{"formula": "N2H4* → NH2NH* + H* on Mo(110) precovered with 2.7 N(CH3)2/nm²", "case": "simulation cell of 1.12 nm² in the surface plane", "xc": "optB88-vdW//rev-vdW-DF2", "remark": "the same calculation in rev-vdW-DF2 missed its lab check on clean surfaces' barriers; any barrier to entering the layer is left out", "transition-state energy relative to the gas-phase reactant [eV]": -0.89}
{"formula": "the reaction HCOOH* → COOH* + H* on Ru(10-15) precovered with 5.9 C2H5 per nm²", "case": "1.35 nm² cell", "xc": "rev-vdW-DF2", "remark": "this method missed its lab check on clean surfaces' barriers; the layer has a lower arrangement that the search missed; the search may have missed a lower arrangement of the layer; any barrier to entering the layer is left out", "transition-state energy relative to the gas-phase reactant [eV]": 0.22}
{"formula": "the reaction NH3* → NH2* + H* on Ir(211) precovered with 1.8 CH2CHCH2 per nm²", "case": "1.09 nm² cell", "xc": "r2SCAN+rVV10//rev-vdW-DF2", "remark": "the same calculation in rev-vdW-DF2 missed its lab check on clean surfaces' barriers; any barrier to entering the layer is left out", "transition-state energy relative to the gas-phase reactant [eV]": -0.28}
{"formula": "the reaction AlH(CH3)2* → Al(CH3)2* + H* on Al-terminated θ-CuAl2(001) precovered with 6.8 I per nm²", "case": "1.46 nm² cell", "xc": "optB88-vdW//rev-vdW-DF2", "remark": "the same calculation in rev-vdW-DF2 missed its lab check on clean surfaces' barriers; the surface itself rearranges; the layer rearranges into a higher form than its reference, and a lower one may exist; any barrier to entering the layer is left out", "transition-state energy relative to the gas-phase reactant [eV]": -0.44}
{"formula": "elementary step *N2H4 → *NH2NH + *H on Rh(111) in the presence of 1.9 adsorbed MeCp per nm²", "case": "simulation cell of 1.57 nm² in the surface plane", "xc": "optB88-vdW//rev-vdW-DF2", "remark": "the same calculation in rev-vdW-DF2 missed its lab check on clean surfaces' barriers; any barrier to entering the layer is left out", "transition-state energy relative to the gas-phase reactant [eV]": -0.40}
{"formula": "reaction Ni(tmeda)Cl2* → Ni(tmeda)Cl* + Cl* on Al/Ni-terminated NiAl(110) precovered with 21.9 Ni per nm²", "case": "1.64 nm² cell, tmeda: tetramethylethylenediamine", "xc": "rev-vdW-DF2", "remark": "this method missed its lab check on clean surfaces' barriers; further bonds break past the saddle", "transition-state energy relative to the gas-phase reactant [eV]": -2.51, "ΔΔE_TS (covered − clean, each vs. gas phase) [eV]": -1.13}
{"formula": "Al(C2H5)3(a) → Al(C2H5)2(a) + C2H5(a) on Al-terminated RuAl(100) with 7.4 adsorbed CO per nm²", "case": "simulation cell of 1.07 nm² in the surface plane", "xc": "RPBE//rev-vdW-DF2", "remark": "the barrier may be too high, as the path starts above the reactants' lowest state; the surface itself rearranges; the layer rearranges into a higher form than its reference, and a lower one may exist; any barrier to entering the layer is left out; an earlier saddle may be higher", "transition-state energy relative to the gas-phase reactant [eV]": 2.57}
{"formula": "the reaction HCl* → Cl* + H* on Si-terminated NiSi2(111) precovered with 5.2 Cl per nm²", "case": "1.15 nm² cell", "xc": "optB88-vdW//rev-vdW-DF2", "remark": "the same calculation in rev-vdW-DF2 missed its lab check on clean surfaces' barriers; any barrier to entering the layer is left out", "transition-state energy relative to the gas-phase reactant [eV]": 0.07}
{"formula": "elementary step CH2CHNCCH2* → CH2CNCCH2* + H* at the Co/Si-terminated (110) surface of CoSi2", "xc": "r2SCAN+rVV10//rev-vdW-DF2", "remark": "the same calculation in rev-vdW-DF2 missed its lab check", "transition-state energy relative to the gas-phase reactant [eV]": -2.64}
{"formula": "reaction H2* → 2 H* on Ni/Si-terminated NiSi(111) precovered with 1.9 (EtCp) per nm²", "case": "simulation cell of 1.54 nm² in the surface plane", "xc": "optB88-vdW//rev-vdW-DF2", "remark": "the same calculation in rev-vdW-DF2 missed its lab check on clean surfaces' barriers; any barrier to entering the layer is left out", "transition-state energy relative to the gas-phase reactant [eV]": 0.22}
{"formula": "reaction Mo(N(CH3)2)4* → Mo(CH3NCH2)(N(CH3)2)3* + H* on Si-terminated tetragonal MoSi2(112)", "xc": "optB88-vdW//rev-vdW-DF2", "remark": "the same calculation in rev-vdW-DF2 missed its lab check", "transition-state energy relative to the gas-phase reactant [eV]": -1.99}